{"formula": "OH-terminated amorphous MoO₃ (4.1 groups/nm², a model for natively oxidized Mo) relative to OH-terminated amorphous SiO₂ (4.1 groups/nm²)", "case": "initial uptake of bis(cyclopentadienyl)ruthenium with no inhibitor, precursor gas at 10 Pa", "xc": "transition-state theory on r2SCAN+rVV10 (no better than guessing on published processes)", "remark": "this method missed its lab check on sticking probabilities; first steps on ideal surfaces, not a film's selectivity; one patch of a glass that a learned potential made; the limits are for a further step that takes 1 s or no time; the slab has a lower form; this approach missed its lab check on selectivity; uptake on oxidised Mo is rough", "lower limit of log10 of the uptake rate on oxidised Mo over that on SiO2 (150 °C)": 8.6, "upper limit of log10 of the uptake rate on oxidised Mo over that on SiO2 (150 °C)": 18.2}